DFT results

With r²SCAN+rVV10, we obtain for Y<sub>2</sub>PoSe<sub>2</sub> in Immm a conduction-band effective mass along a of 0.38 m_e, a conduction-band effective mass along c of 0.47 m_e and a m<sub>e</sub>* along b of 0.74 m_e.

With r²SCAN+U, we obtain for V<sub>3</sub>P<sub>6</sub>O<sub>20</sub> in C222<sub>1</sub> a conduction-band effective mass along a of 26 m_e.

With r²SCAN+rVV10, we obtain for C<sub>12</sub>H<sub>18</sub>BrN<sub>4</sub>O<sub>3</sub>Re in P-1 an electron m* at 13° relative to [111] of 6.8 m_e, an electron m* at 18° relative to [10−1] of 8.9 m_e and an electron m* at 22° relative to [1−11] of 15 m_e.

Calculations on MgMnBr<sub>6</sub> in P-31m with r²SCAN+U+rVV10 yield an electron eff. mass (ab plane) of 4.4 m_e and a conduction-band effective mass along c of 1.4 m_e.